{"formula": "ordered In0.75Al0.25As", "sg": "No. 115", "xc": "r²SCAN", "lowest ω_opt(Γ) (< 0 if imaginary) [cm^-1]": 50.07, "mean phonon thermal conductivity κ_ph at a temperature of 300 K [W/mK]": 17.17, "κ_lat ⊥ c at 300 K [W/mK]": 18.91, "lattice thermal conductivity parallel to c (300 K) [W/mK]": 13.67, "isotopically pure lattice thermal conductivity κ_pure at 300 K, averaged over x, y and z [W/mK]": 17.19}